Relaxed structures from a DFT study of O on C's site at the C core of the 90° Shockley partial in SiC (F-43m)

They can include metastable forms and reference structures, such as a clean host or a free molecule. Learned potentials proposed many of the starting structures, and made any amorphous part.

The defect in the dipole's cell (C287OSi288), relaxed in r2SCAN:
576
Lattice="15.0888 -15.1411 0.0158 16.9147 15.1411 -0.0209 0 0 12.3218" pbc="T T T"
C 15.715 -12.928 0.019
Si 17.465 -12.285 0.018
C 12.049 -10.432 0.019
C 17.397 -10.399 0.012
Si 13.835 -9.786 0.016
C 8.445 -7.892 0.022
C 13.82 -7.89 0.011
Si 15.606 -7.257 0.008
Si 10.241 -7.247 0.008
C 15.64 -5.367 0.005
Si 22.681 -4.789 0.012
Si 6.603 -4.699 0.015
Si 12.089 -4.718 0.003
C 22.715 -2.933 0.009
C 27.828 -2.865 0.027
C 6.528 -2.806 0.011
C 12.192 -2.825 0.001
Si 2.882 -2.197 0.018
Si 14.03 -2.197 0.001
C 2.625 -0.309 0.04
C 14.289 -0.313 0.001
Si 0.825 0.322 0.013
Si 6.057 0.361 0.021
C 27.251 2.111 0.044
C 16.276 2.213 -0.006
Si 23.544 2.744 0.047
Si 29.043 2.812 0.012
Si 12.824 2.904 -0.002
C 18.153 4.733 -0.002
C 23.549 4.676 0.024
C 12.867 4.772 0.003
Si 25.351 5.317 0.01
Si 14.629 5.383 0
Si 19.951 5.351 0.001
C 9.341 7.252 -0.007
C 14.636 7.263 0.005
C 19.968 7.251 0.003
Si 11.101 7.87 0.017
Si 16.402 7.89 0
Si 21.757 7.884 0.008
C 11.075 9.741 0.042
C 16.365 9.779 0
C 21.733 9.787 0
Si 12.817 10.379 0.013
Si 18.132 10.408 -0.002
C 18.037 12.298 -0.007
Si 14.476 12.92 -0.005
Si 24.456 -2.268 0.115
Si 10.914 0.504 0.138
C 24.682 -0.499 0.334
Si 8.815 0.508 1.169
C 20.036 -10.364 1.532
C 16.49 -7.886 1.548
C 21.781 -7.874 1.535
Si 18.26 -7.251 1.544
Si 23.552 -7.276 1.546
C 12.963 -5.356 1.549
C 18.286 -5.372 1.542
Si 20.059 -4.756 1.54
Si 9.368 -4.665 1.512
Si 14.769 -4.73 1.546
C 20.132 -2.875 1.535
C 14.873 -2.838 1.546
C 9.41 -2.735 1.451
Si 21.904 -2.275 1.539
Si 11.337 -2.152 1.527
Si 16.691 -2.204 1.535
C 22.101 -0.387 1.504
C 16.928 -0.318 1.522
Si 18.758 0.307 1.491
Si 30.209 0.315 1.531
C 3.267 2.229 1.54
C 13.646 2.223 1.538
C 18.958 2.197 1.522
C 8.451 2.322 1.468
Si 20.796 2.796 1.524
Si 4.989 2.906 1.52
Si 15.424 2.852 1.536
Si 10.201 2.952 1.524
C 26.247 4.646 1.55
C 15.494 4.741 1.539
C 20.846 4.705 1.538
C 10.221 4.802 1.536
Si 6.702 5.408 1.507
Si 11.989 5.39 1.541
Si 17.275 5.369 1.538
C 17.291 7.261 1.54
Si 13.747 7.882 1.544
Si 19.073 7.889 1.541
C 13.715 9.764 1.547
C 19.044 9.787 1.54
Si 15.468 10.399 1.54
Si 20.825 10.429 1.539
C 15.379 12.288 1.534
Si 17.123 12.93 1.532
C 16.909 14.821 1.529
C 13.067 -12.938 1.561
Si 14.828 -12.294 1.56
C 14.742 -10.408 1.555
Si 11.13 -9.813 1.56
Si 16.51 -9.771 1.551
C 11.13 -7.895 1.552
Si 12.928 -7.258 1.552
Si 7.545 -7.238 1.562
C 23.549 -5.422 1.551
C 7.551 -5.302 1.551
Si 25.292 -4.783 1.614
C 3.83 -2.814 1.562
Si 26.986 -2.311 1.586
Si 5.616 -2.146 1.573
O 27.132 -0.521 1.588
C 5.344 -0.257 1.618
C 11.754 -0.299 1.588
Si 3.491 0.344 1.571
Si 13.497 0.33 1.556
C 24.381 2.098 1.641
Si 26.255 2.702 1.568
Si 22.655 5.321 1.563
C 22.668 7.247 1.55
C 11.988 7.257 1.551
C 25.266 -2.895 1.689
Si 23.883 0.214 1.757
C 9.092 -0.277 2.894
Si 8.602 -2.105 3.024
Si 21.314 0.266 3.018
Si 7.582 2.951 3.016
C 7.583 4.806 3.042
C 15.724 -12.927 3.1
Si 17.474 -12.285 3.1
C 12.057 -10.424 3.098
C 17.4 -10.402 3.091
Si 13.841 -9.781 3.095
Si 19.154 -9.758 3.083
C 8.443 -7.892 3.1
C 13.824 -7.889 3.09
C 19.134 -7.887 3.082
Si 15.608 -7.256 3.087
Si 20.897 -7.27 3.078
Si 10.236 -7.236 3.088
C 15.642 -5.367 3.085
C 20.903 -5.415 3.08
C 10.256 -5.307 3.074
Si 22.668 -4.837 3.085
Si 12.079 -4.706 3.089
Si 17.427 -4.735 3.081
Si 6.654 -4.641 3.097
C 22.673 -3.015 3.076
C 27.867 -2.884 3.109
C 12.161 -2.806 3.096
C 17.525 -2.849 3.078
C 6.649 -2.672 3.096
Si 2.877 -2.199 3.096
Si 14.02 -2.19 3.089
Si 19.314 -2.223 3.072
C 2.637 -0.307 3.096
C 14.29 -0.306 3.109
C 19.521 -0.336 3.06
C 29.405 -0.329 3.088
Si 0.842 0.323 3.086
Si 10.864 0.349 3.09
Si 16.097 0.325 3.081
Si 27.628 0.272 3.099
C 27.276 2.127 3.066
C 11.015 2.241 3.058
C 16.282 2.214 3.074
C 21.652 2.155 3.091
C 5.827 2.353 3.072
Si 18.085 2.84 3.067
Si 29.06 2.826 3.073
Si 12.789 2.859 3.073
C 12.846 4.742 3.079
C 18.158 4.736 3.075
C 23.546 4.672 3.125
Si 25.35 5.317 3.09
Si 9.345 5.407 3.071
Si 14.618 5.368 3.079
Si 19.956 5.356 3.078
C 9.341 7.263 3.078
C 14.629 7.252 3.082
C 19.977 7.263 3.08
Si 11.106 7.865 3.093
Si 16.398 7.884 3.081
Si 21.773 7.902 3.086
C 11.091 9.727 3.116
C 16.363 9.773 3.081
C 21.764 9.827 3.079
Si 12.833 10.366 3.095
Si 18.129 10.406 3.079
C 18.034 12.296 3.074
Si 14.503 12.915 3.083
Si 6.02 0.502 3.22
Si 23.529 2.741 3.17
Si 24.346 -2.321 3.256
C 23.841 -0.511 3.704
Si 8.111 0.512 4.254
C 22.3 -0.498 4.392
C 26.762 -0.391 4.541
C 13.059 -12.935 4.643
Si 14.825 -12.294 4.642
C 14.742 -10.407 4.636
C 20.033 -10.362 4.632
Si 11.153 -9.784 4.637
Si 16.51 -9.771 4.632
C 11.141 -7.877 4.628
C 16.49 -7.886 4.628
C 21.78 -7.877 4.619
Si 18.261 -7.253 4.622
Si 23.548 -7.278 4.633
Si 7.544 -7.238 4.64
Si 12.935 -7.249 4.629
C 12.969 -5.354 4.624
C 18.286 -5.375 4.621
C 23.545 -5.424 4.637
C 7.551 -5.305 4.637
Si 20.059 -4.764 4.618
Si 9.365 -4.666 4.626
Si 14.772 -4.729 4.624
C 20.131 -2.892 4.613
C 3.813 -2.833 4.631
C 14.878 -2.841 4.623
C 9.402 -2.737 4.622
Si 21.903 -2.324 4.598
Si 26.967 -2.281 4.643
Si 16.69 -2.203 4.618
Si 5.581 -2.147 4.634
C 16.923 -0.317 4.619
Si 13.432 0.342 4.645
Si 18.722 0.316 4.598
Si 30.229 0.317 4.629
C 3.26 2.229 4.63
C 13.634 2.225 4.618
C 18.942 2.207 4.612
C 8.441 2.323 4.551
Si 15.421 2.85 4.613
Si 20.771 2.82 4.612
Si 26.346 2.794 4.643
Si 4.984 2.911 4.625
Si 10.196 2.906 4.597
C 15.491 4.739 4.618
C 20.837 4.721 4.623
C 26.287 4.699 4.623
C 10.217 4.772 4.606
Si 22.646 5.336 4.644
Si 6.702 5.404 4.594
Si 11.983 5.378 4.621
Si 17.274 5.366 4.616
C 11.986 7.247 4.63
C 17.289 7.258 4.62
C 22.665 7.256 4.63
Si 13.748 7.873 4.625
Si 19.071 7.885 4.621
C 13.72 9.75 4.628
C 19.039 9.78 4.619
Si 15.471 10.394 4.624
Si 20.819 10.42 4.619
C 15.387 12.283 4.622
Si 17.13 12.93 4.62
C 16.936 14.824 4.616
Si 25.299 -4.816 4.675
C 25.28 -2.966 4.722
Si 11.293 -2.154 4.652
C 5.171 -0.284 4.688
C 11.572 -0.268 4.694
Si 3.43 0.335 4.657
C 24.565 2.139 4.726
Si 24.991 0.259 4.918
C 7.83 -0.285 5.963
Si 21.497 0.261 6.021
Si 19.329 -2.219 6.143
Si 8.322 -2.139 6.097
C 19.617 -0.336 6.09
C 29.377 -0.339 6.149
Si 16.083 0.325 6.149
Si 27.577 0.261 6.102
C 21.686 2.16 6.124
C 5.878 2.256 6.149
Si 7.591 2.936 6.104
C 7.581 4.791 6.128
Si 9.346 5.39 6.145
C 15.72 -12.926 6.185
Si 17.468 -12.283 6.182
C 12.058 -10.416 6.179
C 17.399 -10.396 6.173
Si 13.841 -9.777 6.177
Si 19.152 -9.741 6.165
C 8.445 -7.888 6.18
C 13.824 -7.884 6.171
C 19.138 -7.868 6.163
Si 15.609 -7.253 6.169
Si 20.907 -7.252 6.159
Si 10.241 -7.244 6.169
C 15.642 -5.363 6.166
C 20.926 -5.38 6.161
C 10.271 -5.331 6.154
Si 22.699 -4.784 6.175
Si 6.603 -4.698 6.176
Si 12.089 -4.716 6.164
Si 17.43 -4.733 6.161
C 22.752 -2.901 6.17
C 27.853 -2.915 6.175
C 6.528 -2.806 6.173
C 12.191 -2.824 6.162
C 17.531 -2.844 6.156
Si 2.885 -2.197 6.184
Si 14.028 -2.196 6.162
C 2.636 -0.309 6.209
C 14.286 -0.312 6.163
Si 0.841 0.323 6.191
Si 6.057 0.361 6.184
C 16.273 2.215 6.156
C 27.277 2.152 6.173
C 11.071 2.349 6.152
Si 18.076 2.844 6.15
Si 23.543 2.755 6.211
Si 29.053 2.831 6.169
Si 12.823 2.903 6.158
C 18.151 4.736 6.159
C 23.55 4.681 6.183
C 12.866 4.771 6.162
Si 25.353 5.323 6.167
Si 14.628 5.382 6.161
Si 19.949 5.355 6.162
C 9.341 7.244 6.153
C 14.635 7.261 6.166
C 19.967 7.254 6.164
Si 11.103 7.857 6.175
Si 16.402 7.888 6.163
Si 21.757 7.885 6.169
C 11.082 9.719 6.199
C 16.367 9.775 6.165
C 21.733 9.788 6.162
Si 12.828 10.356 6.169
Si 18.133 10.407 6.162
C 18.041 12.296 6.161
Si 14.48 12.907 6.159
Si 24.521 -2.321 6.312
Si 10.913 0.503 6.298
C 25.056 -0.498 6.733
Si 8.815 0.506 7.33
C 26.587 -0.495 7.484
C 9.41 -2.734 7.613
C 22.148 -0.381 7.61
C 8.45 2.32 7.629
C 13.059 -12.936 7.722
Si 14.821 -12.295 7.723
C 14.741 -10.407 7.717
C 20.033 -10.367 7.694
Si 11.132 -9.806 7.72
Si 16.509 -9.771 7.713
C 11.131 -7.89 7.712
C 16.491 -7.885 7.708
C 21.776 -7.882 7.696
Si 12.93 -7.255 7.712
Si 23.546 -7.293 7.706
Si 7.546 -7.237 7.723
Si 18.262 -7.25 7.704
C 12.964 -5.354 7.71
C 18.289 -5.369 7.701
C 23.54 -5.447 7.711
C 7.552 -5.302 7.713
Si 20.064 -4.753 7.7
Si 9.368 -4.664 7.673
Si 14.769 -4.729 7.707
C 20.141 -2.87 7.689
C 3.831 -2.815 7.726
C 14.873 -2.836 7.707
Si 21.915 -2.271 7.696
Si 26.96 -2.33 7.718
Si 11.336 -2.151 7.689
Si 16.69 -2.203 7.695
Si 5.616 -2.146 7.736
C 16.927 -0.316 7.682
Si 3.494 0.343 7.738
Si 13.496 0.331 7.718
Si 18.753 0.311 7.65
Si 30.185 0.312 7.695
C 3.267 2.228 7.704
C 13.645 2.224 7.7
C 18.957 2.201 7.682
Si 26.266 2.72 7.716
Si 20.793 2.803 7.684
Si 4.988 2.905 7.683
Si 10.201 2.949 7.685
Si 15.423 2.854 7.699
C 15.493 4.742 7.702
C 20.846 4.709 7.699
C 26.246 4.66 7.703
C 10.22 4.798 7.697
Si 22.654 5.327 7.724
Si 6.699 5.403 7.668
Si 11.989 5.386 7.703
Si 17.274 5.369 7.701
C 11.988 7.249 7.714
C 17.29 7.261 7.704
C 22.668 7.251 7.71
Si 13.746 7.878 7.709
Si 19.072 7.889 7.704
C 13.713 9.755 7.714
C 19.043 9.786 7.704
Si 15.464 10.396 7.705
Si 20.825 10.428 7.702
C 15.374 12.281 7.699
Si 17.115 12.93 7.698
C 16.898 14.821 7.695
Si 25.288 -4.837 7.776
C 5.346 -0.258 7.783
C 11.753 -0.298 7.75
C 24.38 2.107 7.796
C 25.261 -2.997 7.854
Si 23.899 0.23 7.979
C 9.092 -0.277 9.056
Si 27.411 0.263 9.147
Si 19.151 -9.76 9.244
C 19.13 -7.889 9.243
Si 15.607 -7.257 9.248
Si 20.894 -7.274 9.238
C 15.642 -5.367 9.245
C 20.899 -5.418 9.239
C 10.257 -5.307 9.236
Si 22.664 -4.847 9.243
Si 12.079 -4.705 9.25
Si 17.428 -4.735 9.241
C 22.667 -3.024 9.229
C 17.528 -2.848 9.235
Si 14.02 -2.19 9.25
Si 19.318 -2.224 9.228
Si 8.603 -2.105 9.186
C 19.537 -0.336 9.205
C 29.286 -0.336 9.191
Si 0.828 0.322 9.247
Si 16.099 0.325 9.243
Si 21.334 0.262 9.154
C 11.015 2.24 9.22
C 16.283 2.214 9.235
C 21.655 2.153 9.243
C 27.246 2.158 9.234
C 5.826 2.351 9.234
Si 18.086 2.84 9.23
Si 29.033 2.818 9.232
Si 7.581 2.949 9.178
Si 12.789 2.859 9.236
C 12.845 4.742 9.243
C 18.158 4.736 9.237
C 7.582 4.802 9.203
Si 9.343 5.402 9.232
Si 14.617 5.369 9.243
Si 19.957 5.355 9.241
C 9.338 7.255 9.239
C 14.626 7.254 9.249
C 19.978 7.262 9.242
Si 16.396 7.885 9.245
Si 21.773 7.902 9.247
C 16.36 9.773 9.245
C 21.765 9.826 9.241
Si 18.126 10.406 9.242
C 18.029 12.296 9.237
Si 14.462 12.918 9.229
C 15.718 -12.928 9.263
Si 17.469 -12.287 9.262
C 12.052 -10.425 9.257
C 17.397 -10.404 9.253
Si 13.835 -9.784 9.255
C 8.444 -7.892 9.262
C 13.823 -7.889 9.251
Si 10.237 -7.236 9.25
Si 6.655 -4.642 9.259
C 27.841 -2.894 9.273
C 12.162 -2.806 9.258
C 6.65 -2.673 9.258
Si 2.872 -2.199 9.259
C 2.629 -0.308 9.26
C 14.291 -0.306 9.27
Si 10.864 0.348 9.253
Si 23.529 2.756 9.328
C 23.544 4.681 9.282
Si 25.352 5.317 9.252
Si 11.105 7.854 9.259
C 11.086 9.705 9.284
Si 12.82 10.367 9.257
Si 24.345 -2.342 9.392
Si 6.021 0.502 9.383
C 23.838 -0.508 9.775
Si 8.111 0.512 10.415
C 22.297 -0.513 10.523
C 26.717 -0.375 10.734
C 8.441 2.323 10.713
C 13.037 -12.941 10.798
Si 14.811 -12.302 10.8
C 14.734 -10.413 10.796
C 20.031 -10.364 10.793
Si 11.148 -9.791 10.798
Si 16.505 -9.776 10.793
C 11.14 -7.881 10.79
C 16.486 -7.89 10.789
C 21.776 -7.881 10.779
Si 12.934 -7.252 10.79
Si 18.257 -7.256 10.784
Si 23.544 -7.28 10.793
Si 7.545 -7.24 10.802
C 12.969 -5.356 10.785
C 18.281 -5.378 10.782
C 23.536 -5.429 10.797
C 7.551 -5.307 10.798
Si 20.055 -4.768 10.779
Si 25.287 -4.812 10.833
Si 9.365 -4.667 10.788
Si 14.772 -4.731 10.785
C 20.125 -2.895 10.769
C 3.812 -2.834 10.792
C 14.88 -2.842 10.783
C 9.403 -2.737 10.783
Si 21.899 -2.337 10.756
Si 26.927 -2.258 10.794
Si 11.294 -2.154 10.813
Si 16.693 -2.204 10.777
Si 5.58 -2.147 10.795
C 5.169 -0.284 10.849
C 16.932 -0.319 10.776
Si 3.427 0.334 10.815
Si 13.433 0.342 10.807
Si 18.738 0.312 10.756
Si 30.152 0.31 10.751
C 3.259 2.228 10.79
C 13.634 2.225 10.78
C 18.947 2.203 10.772
Si 15.422 2.849 10.775
Si 20.777 2.811 10.774
Si 26.324 2.782 10.802
Si 4.983 2.91 10.785
Si 10.196 2.906 10.759
C 15.492 4.739 10.78
C 20.84 4.715 10.784
C 26.283 4.693 10.793
C 10.216 4.773 10.769
Si 22.648 5.335 10.807
Si 6.7 5.402 10.754
Si 11.983 5.379 10.786
Si 17.275 5.365 10.778
C 11.985 7.248 10.798
C 17.29 7.257 10.782
C 22.665 7.255 10.792
Si 13.744 7.88 10.791
Si 19.072 7.884 10.782
C 13.71 9.762 10.797
C 19.039 9.779 10.779
Si 15.462 10.401 10.784
Si 20.819 10.419 10.78
C 15.368 12.291 10.777
Si 17.113 12.932 10.774
C 16.89 14.824 10.763
C 25.253 -2.967 10.877
C 11.572 -0.268 10.856
C 24.545 2.145 10.87
Si 24.902 0.249 11.059
C 7.83 -0.285 12.125
Si 21.522 0.245 12.195
Si 19.149 -9.743 12.326
C 19.134 -7.873 12.324
Si 20.902 -7.257 12.32
C 20.915 -5.392 12.323
C 10.271 -5.333 12.316
Si 17.428 -4.735 12.323
C 17.53 -2.847 12.318
Si 19.33 -2.222 12.305
Si 8.322 -2.139 12.258
C 19.625 -0.342 12.252
C 29.347 -0.33 12.315
Si 27.533 0.244 12.275
Si 16.089 0.323 12.308
C 21.692 2.149 12.289
C 5.878 2.257 12.309
C 11.072 2.35 12.314
Si 18.08 2.84 12.311
Si 7.591 2.938 12.265
C 7.582 4.794 12.289
Si 9.346 5.395 12.307
